Calculated properties

At the PBEsol ΔSCF on r2SCAN+rVV10 geometries level, a surface Si atom (bonded to 3 Co and 2 Si, and to B of the adsorbate; level with the adsorbate-free surface's top heavy atom) beside reacted B2H6 (split into B2H5 (on Co and Si) and H (on Co)) on clean Si-Co-Si trilayer-terminated CoSi2(111) (coverage 0.91 per nm²) (remark: its lab check passed, but had no case like this; other products may be lower) shows a core-level Si 2p3/2 binding energy (from the Fermi level, calibrated to one measured line) of 99.08 eV and a core-level Si 2p3/2 binding-energy shift (relative to the substrate's own line) of -0.50 eV. According to LAK ΔSCF on r2SCAN geometries, the nearest metal to an H on metal at interstitial H (charge -1) in amorphous In-Ga-Zn oxide (In:Ga:Zn = 4:1:1) (remark: not checked against measurements; a learned potential made the glass; some sites aren't minima in HSE06; some sites include a lasting rearrangement of the glass; most sites probably have a lower form) has a scatter (1σ) of the core-level In 3d binding-energy shift (over 11 sites where that is In) of 0.19 eV. According to ωB97M-V//ωB97X-D3(BJ), the complex formed between Mo(CO)5 and Si(OH)(CH3)(OSiH3)2 prior to their gas-phase reaction to MoH(OSi(CH3)(OSiH3)2)(CO)5 (singlet; second reactant: a molecular model of a silanol beside a methyl; surface modeled: a low-k organosilicate) (remark: not checked against measurements) has an enthalpy at 298 K relative to the separated reactants of -89.5 kJ/mol. At the CCSD(T)//ωB97X-D3(BJ) level, the gas-phase dissociative ionization e⁻ + TiMeCl → TiMe + Cl⁺ + 2 e⁻ (remark: not checked against measurements) shows a thermochemical threshold energy at 0 K of 17.97 eV.